ωB97M-V/SMD//B3LYP-D4 with no outer waters run on aqueous [Cu(C2O4)(H2O)4], octahedral, doublet, ligand bound by 2 carboxyl O; ligand, in any protonation state: oxalate finished: minimum WBI of the Cu–O bonds to the ligand's carboxyl donor atoms = 0.23, highest WBI among the bonds from Cu to the ligand's carboxyl O atoms = 0.24, min. Cu–O(aqua) Wiberg bond order (WBO) = 0.06, highest Wiberg bond index (WBI) between Cu and a coordinated water molecule = 0.15